PBEsol (partly with r²SCAN force constants) + T-matrix and Boltzmann transport predicts that the Si interstitial (Si(i)) in α-aluminium oxide (R-3c, #167) (q = +2, defect density 1×10²⁰ cm⁻³, without phonon-carrier scattering, orientational average) (remark: the same calculation in r2SCAN missed its lab check on dopants that give free carriers; the defect's scattering is probably a little low) has a phonon heat conductivity at a temperature of 200 K of 37.3 W/m-K, a phonon heat conductivity at a temperature of 400 K of 18.3 W/m-K and a phonon heat conductivity at a temperature of 600 K of 12.9 W/m-K.

r²SCAN + T-matrix and Boltzmann transport predicts that the Cl interstitial (Cl(i)) in wurtzite gallium(III) nitride (P63mc, #186) (q = +1, defect density 1×10²⁰ cm⁻³, without phonon-carrier scattering, orientational average) (remark: this method missed its lab check on dopants that give free carriers; the defect's scattering is probably a little low) has a phonon heat conductivity at a temperature of 200 K of 87.3 W/m-K, a phonon heat conductivity at a temperature of 400 K of 59.0 W/m-K and a phonon heat conductivity at a temperature of 600 K of 46.4 W/m-K.

HSE06 (partly with r²SCAN force constants) + T-matrix and Boltzmann transport gives the Co interstitial (Co(i)) in wurtzite aluminium nitride (charge state +1, 2 unpaired electrons, free-carrier scattering neglected, defect concentration 1 × 10²⁰ cm⁻³, directionally averaged) (remark: the same calculation in r2SCAN missed its lab check on dopants that give free carriers; the defect's scattering is probably a little low; leaves out scattering by the defect's spin or reorientation) a phonon heat conductivity at a temperature of 200 K of 231 W/m-K, a phonon heat conductivity at a temperature of 400 K of 121 W/m-K and a phonon heat conductivity at a temperature of 600 K of 85.0 W/m-K.

r²SCAN + T-matrix and Boltzmann transport gives Fe on C's site in 3C-SiC (F-43m) (charge +3, 3 unpaired electrons, Fe relaxed off the site, like an interstitial beside a vacancy, no free-carrier scattering, 1e20 defects/cm³) (remark: this method missed its lab check on dopants that give free carriers; the defect's scattering is probably a little low; leaves out scattering by the defect's spin or reorientation; may not be converged in the phonon mesh) a phonon heat conductivity at a temperature of 200 K of 256 W/m-K, a phonon heat conductivity at a temperature of 400 K of 145 W/m-K and a phonon heat conductivity at a temperature of 600 K of 106 W/m-K.

r²SCAN + T-matrix and Boltzmann transport predicts that the Ni interstitial (Ni(i)) in beta-gallia (charge state +2, 2 unpaired electrons, free-carrier scattering neglected, defect concentration 1 × 10²⁰ cm⁻³, directionally averaged) (remark: this method missed its lab check on dopants that give free carriers; the defect's scattering is probably a little low; leaves out scattering by the defect's spin or reorientation) has a phonon heat conductivity at a temperature of 200 K of 21.0 W/m-K, a phonon heat conductivity at a temperature of 400 K of 10.8 W/m-K and a phonon heat conductivity at a temperature of 600 K of 7.47 W/m-K.

r²SCAN + T-matrix and Boltzmann transport gives B replacing Si (B(Si)) in β-trisilicon tetranitride (P63/m, #176) (charge q = 0, spin moment 1 μB, n_def = 1×10²⁰ cm⁻³, orientationally averaged) (remark: this method missed its lab check; leaves out scattering by the defect's spin or reorientation; this method makes the pure crystal's conductivity far too high) a phonon heat conductivity at a temperature of 200 K of 247 W/m-K, a phonon heat conductivity at a temperature of 400 K of 108 W/m-K and a phonon heat conductivity at a temperature of 600 K of 68.9 W/m-K.

HSE06 (partly with r²SCAN force constants) + T-matrix and Boltzmann transport predicts that Mn replacing Hf (Mn(Hf)) in monoclinic hafnium dioxide (P21/c, #14) (charge state -2, 5 unpaired electrons, free-carrier scattering neglected, defect concentration 1 × 10²⁰ cm⁻³, directionally averaged) (remark: the same calculation in r2SCAN missed its lab check on dopants that give free carriers; the defect's scattering is probably a little low; leaves out scattering by the defect's spin or reorientation; the host's anharmonic force constants fit less well than usual) has a phonon heat conductivity at a temperature of 200 K of 17.4 W/m-K, a phonon heat conductivity at a temperature of 400 K of 8.69 W/m-K and a phonon heat conductivity at a temperature of 600 K of 5.99 W/m-K.

PBEsol (partly with r²SCAN force constants) + T-matrix and Boltzmann transport predicts that Gd replacing In (Gd(In)) in bixbyite indium sesquioxide (Ia-3, #206) (C2 site of the In sublattice, no net charge, 1x10^20 defects per cm^3) (remark: the same calculation in r2SCAN missed its lab check) has a phonon heat conductivity at a temperature of 200 K of 20.2 W/m-K, a phonon heat conductivity at a temperature of 400 K of 8.85 W/m-K and a phonon heat conductivity at a temperature of 600 K of 5.92 W/m-K.

PBEsol (partly with r²SCAN force constants) + T-matrix and Boltzmann transport gives Ru on Ga's site in zinc-blende GaP (F-43m) (charge +1, no free-carrier scattering, 1e20 defects/cm³) (remark: the same calculation in r2SCAN missed its lab check on dopants that give free carriers; the defect's scattering is probably a little low; from a small supercell, whose images affect the defect strongly) a phonon heat conductivity at a temperature of 200 K of 105 W/m-K, a phonon heat conductivity at a temperature of 400 K of 50.5 W/m-K and a phonon heat conductivity at a temperature of 600 K of 32.0 W/m-K.